HSE06-D3(BJ)//r²SCAN+rVV10 gives the reaction Cu(NMe3)* + Cl* → Cu vacancy + CuCl(NMe3)(g) at a top Cu atom (originally bonded to 3 Cl) on CuCl (110) surface (1.60 nm² cell) (remark: not checked against measurements; the whole slab distorted, so it may not be the real surface) an etch product desorption energy of 1.96 eV.